PBEsol on HSE06 geometries run on amorphous InGaZnO4 with an amorphous HfO2 overlayer, O vacancy with added F (charge +1; 0.9 Å into the amorphous InGaZnO4 from the interface; nearest its centre are F at 0.0 Å, In at 2.1 Å and Zn at 2.1 Å) in a stack (remark: atoms' shifts narrowly missed their lab check; one small model of the interface; includes a wider rearrangement of the stack) finished: In 3d ΔBE due to the defect (initial state, single atom, r = 2.1 Å from the defect centre) = 0.10 eV, Zn 2p ΔBE due to the defect (initial state, single atom, r = 2.1 Å from the defect centre) = -0.15 eV, O 1s ΔBE due to the defect (initial state, single atom, r = 2.6 Å from the defect centre) = 0.09 eV, O 1s ΔBE due to the defect (initial state, single atom, r = 2.7 Å from the defect centre) = 0.01 eV, Hf 4f ΔBE due to the defect (initial state, single atom, r = 2.7 Å from the defect centre) = -0.39 eV, initial-state O 1s core-level shift (CLS) in binding energy due to the defect for a single atom at 2.9 Å from its centre (3rd highest in value of 3 inequivalent sites there) = 0.11 eV